Computed values

Formula; Symmetry; System; Theory; Conduction-band effective mass [m₀]
B6NP5; Pmm2, No. 25; biaxial ε∥ = -3%, (001) plane; GFN1-xTB (tight binding); 0.61
C7H5FO2; P21, No. 4; -; r2SCAN+rVV10; 3.06